Calculated properties

| formula | space group | functional | remark | direction-averaged hole mass m_h (harmonic mean) [m₀] |
|---|---|---|---|---|
| BaSrSnO4 | Cmcm | HLE16 | doubtful | 1.940 |